Computed values

Hydrogen at an interstitial site (H$_{i}$) in α-aluminium oxide (R$\bar{3}$c, #167) (0 charge state, S = 1/2, symmetry close to S$_{6}$) was studied in DD-PBE0 on HSE06 geometries (remark: this charge is never the stable one), where its spin population summed over all Al atoms equals 0.01 electrons, its spin population summed over all H atoms equals 0.67 electrons and its spin population summed over all O atoms equals 0.32 electrons.